Computed values

## BiNi2F9 [P321]
DFT-PBEsol results
magnetic moment: 0.17 Bohr magnetons per atom

## Ru₂AgCu₃ [No. 38]
rMS-RPBEl results
remark: doubtful: it includes the strain energy of another functional's geometry
ΔHf: 0.47 eV atom⁻¹

## Mo₈Pd [No. 139]
optB88-vdW results
remark: doubtful: it includes the strain energy of another functional's geometry
ΔHf: 0.10 eV atom⁻¹

## Sc₃InGa₂Al₄N₁₀ [No. 5]
DD-RSH-CAM results
computed direct gap Eg,dir: 4.255 eV